Simulation summary

* Mo(110)-(2×1) with 0.5 ML of O in threefold hollow sites, surface Mo atom (bonded to 2 O and 10 Mo, and to Cl of the adsorbate; 1.1 Å below the adsorbate-free surface's top heavy atom) beside reacted SiCl4 (split into Cl3Si (on O) and Cl (on Mo)), coverage 0.89 per nm²: r2SCAN on r2SCAN+rVV10 geometries (remark: other products may be lower) Bader effective charge of molybdenum in the ground state 0.60 e, Q_Bader of Mo (final state, incl. core-hole charge) 0.17 e